Calculated properties

Task: estimate the r²SCAN ΔSCF result for an In atom (neighbours O at 2.14, 2.17, 2.24, 2.25 and 2.40 Å; H at 1.72 Å; nearest metal Ga at 3.11 Å; 1.72 Å from the defect) at interstitial H (charge -1; as H on metal; nearest metals In at 1.7 Å, Ga at 2.3 Å, Ga at 2.7 Å, Ga at 2.9 Å and Ga at 3.0 Å) in In-Ga-O in the amorphous phase (In:Ga at. ratio 1:5) (remark: not checked against measurements; a learned potential made the glass; usually not the lowest form at this charge; includes a lasting rearrangement of the glass; without the cell's charged background, about 0.2 eV higher per unit of positive charge).
Answer: In 3d core-level binding energy shift relative to the In average in the defect-free film -0.58 eV

Q: What does r²SCAN ΔSCF give for an In atom (neighbours O at 2.10, 2.14, 2.15 and 2.20 Å; H at 1.84 Å; nearest metal Zn at 3.00 Å; 1.84 Å from the defect) at interstitial H (charge -1; as H on metal; nearest metals In at 1.8 Å, Ga at 1.9 Å, Zn at 2.5 Å, Zn at 3.2 Å and In at 3.3 Å) in a-In–Ga–Zn–O with cation ratio In:Ga:Zn = 2:1:3 (remark: not checked against measurements; a learned potential made the glass; usually not the lowest form at this charge; includes a lasting rearrangement of the glass; without the cell's charged background, about 0.2 eV higher per unit of positive charge)?
A: The In 3d core-level binding energy shift relative to the In average in the defect-free film is 0.01 eV.

Task: estimate the r²SCAN ΔSCF result for an In atom (with a share of the trapped electrons; neighbours O at 2.19, 2.20 and 2.46 Å; nearest metal In at 3.01 Å; 2.85 Å from the defect) at interstitial H (charge -1; as a hydroxyl; nearest metals Ga at 2.5 Å, Ga at 2.6 Å, In at 2.9 Å, In at 3.1 Å and Ga at 3.3 Å) in In-Ga-O in the amorphous phase (In:Ga at. ratio 1:2) (remark: not checked against measurements; a learned potential made the glass; it may ionize in a larger cell; metals trap two of the electrons, and in HSE06 such forms are almost never as stable as charge +1; without the cell's charged background, about 0.2 eV higher per unit of positive charge).
Answer: In 3d core-level binding energy shift relative to the In average in the defect-free film -0.69 eV

Q: What does LAK ΔSCF on r²SCAN geometries give for an In atom (with a share of the trapped electrons; neighbours O at 2.16, 2.24, 2.28, 2.31 and 2.34 Å; nearest metal In at 3.15 Å; 1.87 Å from the defect) at an O vacancy (charge 0; the missing O was bonded to 4 In; nearest metals In at 1.8 Å, In at 1.9 Å, In at 1.9 Å, In at 3.6 Å and In at 3.7 Å) in a-In–Ga–Zn–O with cation ratio In:Ga:Zn = 5:1:3 (remark: not checked against measurements; a learned potential made the glass)?
A: The In 3d core-level binding energy shift relative to the In average in the defect-free film is -0.14 eV.

Q: What does r²SCAN ΔSCF give for an In atom (with a share of the trapped electrons; neighbours O at 2.17, 2.30, 2.33 and 2.58 Å; nearest metal In at 3.02 Å; 1.56 Å from the defect) at an O vacancy holding one H (charge -1; as H on metal; the missing O was bonded to 2 In and 1 Ga; nearest metals In at 1.6 Å, In at 2.1 Å, Ga at 2.4 Å, Zn at 3.6 Å and In at 3.9 Å) in a-In–Ga–Zn–O with cation ratio In:Ga:Zn = 10:1:1 (remark: not checked against measurements; a learned potential made the glass; it may ionize in a larger cell; metals trap two of the electrons, and in HSE06 such forms are almost never as stable as charge +1; without the cell's charged background, about 0.2 eV higher per unit of positive charge)?
A: The In 3d core-level binding energy shift relative to the In average in the defect-free film is -0.14 eV.

Task: estimate the r²SCAN ΔSCF result for an In atom (neighbours O at 2.06, 2.10, 2.15, 2.17 and 2.29 Å; nearest metal Ga at 2.96 Å; 3.76 Å from the defect) at an O vacancy (charge +2; the missing O was bonded to 3 Ga; nearest metals Ga at 2.0 Å, Ga at 2.2 Å, Ga at 2.3 Å, Ga at 3.2 Å and In at 3.5 Å) in In-Ga-O in the amorphous phase (In:Ga at. ratio 1:1) (remark: not checked against measurements; a learned potential made the glass; without the cell's charged background, about 0.2 eV higher per unit of positive charge).
Answer: In 3d core-level binding energy shift relative to the In average in the defect-free film 0.18 eV

Q: What does HSE06 ΔSCF on r²SCAN geometries give for an In atom (with a share of the trapped electrons; neighbours O at 2.16, 2.17, 2.22, 2.26 and 2.30 Å; nearest metal In at 3.03 Å; 1.9 Å from the defect) at an O vacancy with one H 2.4 Å away (charge -1; as H on metal; the missing O was bonded to 3 In and 1 Ga; the metals nearest to the vacant site are Ga at 1.4 Å, In at 1.9 Å, In at 2.1 Å, In at 2.5 Å and Ga at 3.4 Å) in InGaZnO$_4$ (amorphous) (remark: not checked against measurements; a learned potential made the glass; it may ionize in a larger cell; metals trap two of the electrons, and in HSE06 such forms are almost never as stable as charge +1; without the cell's charged background, about 0.2 eV higher per unit of positive charge)?
A: The In 3d core-level binding energy shift relative to the In average in the defect-free film is -0.38 eV.

Q: What does HSE06 ΔSCF on r²SCAN geometries give for an In atom (with a share of the trapped electrons; neighbours O at 2.12, 2.15, 2.18 and 2.22 Å; nearest metal In at 2.78 Å; 1.96 Å from the defect) at an O vacancy (charge 0; the missing O was bonded to 3 In; nearest metals In at 1.9 Å, In at 2.0 Å, In at 2.5 Å, Zn at 3.0 Å and Zn at 3.1 Å) in In-Zn-O in the amorphous phase (In:Zn at. ratio 2:1) (remark: not checked against measurements; a learned potential made the glass)?
A: The In 3d core-level binding energy shift relative to the In average in the defect-free film is -0.57 eV.

Task: estimate the r²SCAN ΔSCF result for an In atom (with a share of the trapped electrons; neighbours O at 2.12, 2.15, 2.18 and 2.29 Å; nearest metal Ga at 2.66 Å; 1.68 Å from the defect) at an O vacancy with one H 3.4 Å away (charge -1; as H on metal; the missing O was bonded to 3 In and 1 Zn; the metals nearest to the vacant site are Ga at 1.6 Å, In at 1.7 Å, In at 2.4 Å, Zn at 3.0 Å and In at 3.6 Å) in a-In–Ga–Zn–O with cation ratio In:Ga:Zn = 2:1:1 (remark: not checked against measurements; a learned potential made the glass; metals trap two of the electrons, and in HSE06 such forms are almost never as stable as charge +1; without the cell's charged background, about 0.2 eV higher per unit of positive charge).
Answer: In 3d core-level binding energy shift relative to the In average in the defect-free film -0.49 eV

Task: estimate the LAK ΔSCF on r²SCAN geometries result for an In atom (neighbours O at 2.07, 2.08, 2.12, 2.17 and 2.21 Å; nearest metal In at 3.12 Å; 2.23 Å from the defect) at an O vacancy (charge +2; the missing O was bonded to 3 In; nearest metals In at 2.0 Å, In at 2.1 Å, In at 2.2 Å, In at 3.4 Å and In at 3.6 Å) in In$_2$O$_3$ (amorphous) (remark: not checked against measurements; a learned potential made the glass; without the cell's charged background, about 0.2 eV higher per unit of positive charge).
Answer: In 3d core-level binding energy shift relative to the In average in the defect-free film 0.05 eV

Q: What does HSE06 ΔSCF on r²SCAN geometries give for an In atom (with a share of the trapped electrons; neighbours O at 2.14, 2.29, 2.37 and 2.49 Å; H at 2.03 Å; nearest metal Ga at 2.77 Å; 1.65 Å from the defect) at an O vacancy holding one H (charge -1; as H on metal; the missing O was bonded to 1 In and 2 Ga; nearest metals In at 1.7 Å, Ga at 1.9 Å, Ga at 2.4 Å, In at 3.2 Å and Ga at 3.4 Å) in amorphous In-Ga oxide (In:Ga = 2:1) (remark: not checked against measurements; a learned potential made the glass; it may ionize in a larger cell; metals trap two of the electrons, and in HSE06 such forms are almost never as stable as charge +1; without the cell's charged background, about 0.2 eV higher per unit of positive charge)?
A: The In 3d core-level binding energy shift relative to the In average in the defect-free film is -0.34 eV.

Q: What does HSE06 ΔSCF on r²SCAN geometries give for an In atom (with a share of the trapped electrons; neighbours O at 2.13, 2.25, 2.26 and 2.40 Å; nearest metal In at 2.89 Å; 1.94 Å from the defect) at an O vacancy with one H 3.7 Å away (charge -1; as H on metal; the missing O was bonded to 3 In; the metals nearest to the vacant site are In at 1.9 Å, In at 2.0 Å, In at 2.4 Å, In at 2.7 Å and Zn at 4.0 Å) in In-Zn-O in the amorphous phase (In:Zn at. ratio 5:1) (remark: not checked against measurements; a learned potential made the glass; the structure isn't a minimum in HSE06; it may ionize in a larger cell; metals trap two of the electrons, and in HSE06 such forms are almost never as stable as charge +1; without the cell's charged background, about 0.2 eV higher per unit of positive charge)?
A: The In 3d core-level binding energy shift relative to the In average in the defect-free film is -0.47 eV.

Task: estimate the LAK ΔSCF on r²SCAN geometries result for an In atom (with a share of the trapped electrons; neighbours O at 2.07, 2.27, 2.30 and 2.46 Å; nearest metal Zn at 2.55 Å; 1.92 Å from the defect) at an O vacancy holding one H (charge -1; as H on metal; the missing O was bonded to 2 In and 2 Zn; nearest metals Zn at 1.7 Å, In at 1.9 Å, Zn at 2.2 Å, In at 2.4 Å and Zn at 3.3 Å) in amorphous In-Ga-Zn oxide (In:Ga:Zn = 3:1:1) (remark: not checked against measurements; a learned potential made the glass; it may ionize in a larger cell; metals trap two of the electrons, and in HSE06 such forms are almost never as stable as charge +1; without the cell's charged background, about 0.2 eV higher per unit of positive charge).
Answer: In 3d core-level binding energy shift relative to the In average in the defect-free film -0.63 eV

Q: What does HSE06 ΔSCF give for an In atom (bonded to 2 O at 2.09 to 2.25 Å and 2 P at 2.52 to 2.60 Å; 0.0 Å from the defect's centre; 0.6 Å into the InP from the interface) at an In dangling bond (backed by two P and one O) (charge +1; 0.6 Å into the InP from the interface) in a stack of Al$_2$O$_3$-covered, indium-terminated InP(001) (remark: atoms' shifts narrowly missed their lab check; one small model of the interface; the defect has rebonded away from its first site)?
A: The In 3d chemical shift relative to the same atom in the absence of the defect is 1.01 eV.

Q: What does r²SCAN ΔSCF give for an In atom (with a share of the trapped electrons; neighbours O at 2.25, 2.30, 2.31, 2.40 and 2.64 Å; nearest metal Zn at 3.27 Å; 2.5 Å from the defect) at an O vacancy holding one H (charge -1; as H on metal; the missing O was bonded to 1 In, 1 Ga and 1 Zn; nearest metals Zn at 2.2 Å, Ga at 2.2 Å, In at 2.5 Å, Ga at 2.8 Å and Zn at 3.1 Å) in a-In–Ga–Zn–O with cation ratio In:Ga:Zn = 1:4:1 (remark: not checked against measurements; a learned potential made the glass; it may ionize in a larger cell; metals trap two of the electrons, and in HSE06 such forms are almost never as stable as charge +1; without the cell's charged background, about 0.2 eV higher per unit of positive charge)?
A: The In 3d core-level binding energy shift relative to the In average in the defect-free film is -1.40 eV.

Task: estimate the r²SCAN ΔSCF result for an In atom (with a share of the trapped electrons; neighbours O at 2.10, 2.14 and 2.41 Å; nearest metal Zn at 2.80 Å; 1.52 Å from the defect) at an O vacancy (charge 0; the missing O was bonded to 3 In and 2 Zn; nearest metals In at 1.5 Å, In at 2.3 Å, In at 2.4 Å, Zn at 2.4 Å and Zn at 2.5 Å) in a-In–Ga–Zn–O with cation ratio In:Ga:Zn = 4:1:1 (remark: not checked against measurements; a learned potential made the glass).
Answer: In 3d core-level binding energy shift relative to the In average in the defect-free film 0.08 eV

Task: estimate the LAK ΔSCF on r²SCAN geometries result for an In atom (with a share of the trapped electrons; neighbours O at 2.23, 2.24, 2.25, 2.25 and 2.46 Å; nearest metal Ga at 2.57 Å; 3.62 Å from the defect) at interstitial H (charge -1; as a hydroxyl; nearest metals Ga at 2.3 Å, Zn at 2.4 Å, Zn at 2.7 Å, In at 2.8 Å and Ga at 2.8 Å) in a-In–Ga–Zn–O with cation ratio In:Ga:Zn = 1:3:2 (remark: not checked against measurements; a learned potential made the glass; metals trap two of the electrons, and in HSE06 such forms are almost never as stable as charge +1; includes a lasting rearrangement of the glass; without the cell's charged background, about 0.2 eV higher per unit of positive charge).
Answer: In 3d core-level binding energy shift relative to the In average in the defect-free film 0.04 eV

Q: What does LAK ΔSCF on r²SCAN geometries give for an In atom (with a share of the trapped electrons; neighbours O at 2.18, 2.20, 2.28, 2.45 and 2.45 Å; nearest metal Ga at 2.65 Å; 4.14 Å from the defect) at interstitial H (charge -1; as a hydroxyl; nearest metals Ga at 2.4 Å, Zn at 2.6 Å, In at 2.8 Å, Ga at 3.0 Å and Ga at 3.1 Å) in a-In–Ga–Zn–O with cation ratio In:Ga:Zn = 2:3:1 (remark: not checked against measurements; a learned potential made the glass; metals trap two of the electrons, and in HSE06 such forms are almost never as stable as charge +1; includes a lasting rearrangement of the glass; without the cell's charged background, about 0.2 eV higher per unit of positive charge)?
A: The In 3d core-level binding energy shift relative to the In average in the defect-free film is -0.06 eV.

Q: What does LAK ΔSCF on r²SCAN geometries give for an In atom (neighbours O at 2.03, 2.09, 2.11, 2.21 and 2.28 Å; nearest metal Zn at 2.92 Å) in In-Zn-O in the amorphous phase (In:Zn at. ratio 1:2) (defect-free, melt-quenched sample 4) (remark: not checked against measurements; a learned potential made the glass)?
A: The In 3d core-level binding energy shift relative to the In average in the defect-free film is -0.04 eV.

Task: estimate the r²SCAN ΔSCF result for an In atom (neighbours O at 2.07, 2.09, 2.11 and 2.12 Å; nearest metal In at 3.11 Å; 2.48 Å from the defect) at an O vacancy (charge +2; the missing O was bonded to 3 In; nearest metals In at 2.5 Å, In at 2.6 Å, In at 2.9 Å, Ga at 3.1 Å and In at 3.2 Å) in In-Ga-O in the amorphous phase (In:Ga at. ratio 3:1) (remark: not checked against measurements; a learned potential made the glass; includes a lasting rearrangement of the glass; without the cell's charged background, about 0.2 eV higher per unit of positive charge).
Answer: In 3d core-level binding energy shift relative to the In average in the defect-free film 0.73 eV

Q: What does HSE06 ΔSCF on r²SCAN geometries give for a metal with a share of the trapped electrons at interstitial H (charge -1; with two electrons trapped on metals) in a-In–Ga–Zn–O with cation ratio In:Ga:Zn = 1:3:6 (remark: not checked against measurements; a learned potential made the glass; without the cell's charged background, about 0.2 eV higher per unit of positive charge; some sites may ionize in a larger cell; most sites include a lasting rearrangement of the glass; most sites are probably less stable than at charge +1)?
A: The In 3d BE shift vs. the defect-free film's In mean (average of 17 In sites) is -0.48 eV, the lowest In 3d binding energy shift among 17 In sites with respect to the In average in the defect-free film is -1.18 eV, the In 3d core-level shift (CLS) from the mean In 3d BE of the defect-free film, maximum across the 17 sites that are In is -0.06 eV, the mean In 3d binding energy of the 6 sites bound to 3 O minus that of all In atoms in the defect-free film is -0.25 eV, the mean In 3d binding energy of the 10 sites bound to 4 O minus that of all In atoms in the defect-free film is -0.62 eV and the Zn 2p BE shift vs. the defect-free film's Zn mean (average of 29 Zn sites) is -0.17 eV.

Task: estimate the LAK ΔSCF on r²SCAN geometries result for the nearest metal to an H on metal at an O vacancy holding two H (charge 0) in a-In–Ga–Zn–O with cation ratio In:Ga:Zn = 3:1:2 (remark: not checked against measurements; a learned potential made the glass; some sites include a lasting rearrangement of the glass).
Answer: In 3d BE shift vs. the defect-free film's In mean (average of 8 In sites) 0.12 eV, lowest In 3d binding energy shift among 8 In sites with respect to the In average in the defect-free film -0.20 eV, In 3d core-level shift (CLS) from the mean In 3d BE of the defect-free film, maximum across the 8 sites that are In 0.45 eV, dispersion (1 s.d.) of indium 3d core-level shifts among the 8 such sites occupied by indium 0.20 eV, In 3d core-level binding energy shift relative to the In average in the defect-free film, averaged over the 3 sites bonded to 4 O and 1 H 0.14 eV and In 3d core-level binding energy shift relative to the In average in the defect-free film, averaged over the 3 sites bonded to 5 O and 1 H 0.17 eV

Q: What does PBEsol ΔSCF on HSE06 geometries give for an In atom (bonded to 7 O at 2.14 to 2.50 Å; 3.0 Å from the defect's centre; 1.7 Å into the amorphous InGa3Zn2O8 from the interface) at a Ga vacancy with added 3 H (charge 0; 2.5 Å into the amorphous InGa3Zn2O8 from the interface) in a stack of a-HfO$_2$ on a-InGa$_3$Zn$_2$O$_8$ (remark: atoms' shifts narrowly missed their lab check; one small model of the interface)?
A: The ΔBE(In 3d) vs. the interior mean of defect-free amorphous InGa$_3$Zn$_2$O$_8$ is 0.08 eV, the In 3d core-level shift in the initial-state approximation, relative to the average for atoms inside the amorphous InGa$_3$Zn$_2$O$_8$ in the absence of the defect is 0.13 eV and the In 3d binding energy shift arising from final-state effects, relative to the average line inside the amorphous InGa$_3$Zn$_2$O$_8$ in the absence of the defect is -0.05 eV.